At the r2SCAN level, a Zn atom (bonded to 4 O; 3.28 Å from the defect) at an O vacancy (charge +2; the missing O was bonded to 3 In and 1 Zn; nearest metals In at 2.4 Å, In at 2.6 Å, Zn at 2.8 Å, In at 3.2 Å and Zn at 3.3 Å) in amorphous InGaZnO4 of low density (5.24 g/cm³) (remark: such values missed their lab check; a learned potential made the glass; includes a lasting rearrangement of the glass) shows a ⁶⁷Zn NMR quadrupolar coupling parameter C_Q of -20.6 MHz and a η (EFG) of 0.77.